DFT results

Q: What does GGA-PBEsol give for orthorhombic NiCdF4 (Cmmm)?
A: The average volume per atom is 13 A^3/atom.

Task: estimate the r2SCAN+rVV10 result for a neutral copper antisite on the manganese site (Cu_Mn) in monoclinic Cu2MnO5 (C2/m) (cell size N_atoms = 32).
Answer: density of states within about 0.4 eV of the Fermi energy 0.517 states/eV per atom

Task: estimate the GGA-PBEsol result for La5P4Sb (C2/m).
Answer: density of states within about 0.2 eV of the Fermi energy 0.165 states/eV per atom, G_VRH 41.02 GPa, E_Hill 103.4 GPa, ν_VRH 0.261, vL (polycrystal) 4.766 km/s and transverse sound velocity vt of the polycrystalline aggregate 2.712 km/s

Q: What does r²SCAN give for a neutral Fe-on-Ni antisite (site 4 of 5) in MoFeNi14 (P4/mmm) (32-atom cell)?
A: The density of states within about 0.4 eV of the Fermi energy is 0.956 states/eV per atom, the spin polarization P close to the Fermi level is -55.53 %, the total spin moment per cell is 23.79 μB and the max. atomic spin moment ms is 3.267 μB.

Task: estimate the LDA result for orthorhombic ZnMgS2(010) surface (Pnma) (3.7-Å-thick slab) (remark: doubtful: the cells may differ in a second way, such as a distortion that only some of them made, so their differences needn't come from the stated change).
Answer: computed E_gap 3.3 eV

Task: estimate the GGA-PBEsol result for hexagonal Ti2WC2Si (P63/mmc).
Answer: density of states within about 0.4 eV of the Fermi energy 0.461 states/eV per atom

Q: What does HSE06 give for a nitrogen atom occupying a sulfur lattice site (N_S) (site 2 of 8) in monoclinic Zn2CdBeS4 (Cm) (12.5% N-doped)?
A: The computed largest Eg near the Fermi energy is 2.573 eV and the computed highest occupied to lowest unoccupied eigenvalue gap is 0.000 eV.

Task: estimate the GGA-PBEsol result for monoclinic Ru3CuAg4Co4 (Cm).
Answer: net magnetic moment μ 0.8 Bohr magnetons per atom

Q: What does HISS give for hexagonal AlCrTi4N2 (P-6m2)?
A: The max. atomic spin moment ms is 3.696 μB.

Task: estimate the HISS result for a freestanding sheet of monoclinic NbHf2Te6 (C2/m) (layer count 2).
Answer: density of states within about 0.2 eV of the Fermi energy 0.354 states/eV per atom

Q: What does r²SCAN give for a freestanding sheet of VZr2S4Te2?
A: The unit-cell edge length a is 3.598 angstrom, the b lattice parameter is 19.33 angstrom and the thickness d from the bottommost to the topmost atom is 3.935 angstrom.

Task: estimate the r²SCAN result for a tin atom occupying a chromium lattice site (Sn_Cr) (site 1 of 2) in orthorhombic Cr3C2 (Cmcm) (1 out of 18).
Answer: ΔE_sub 5.1 eV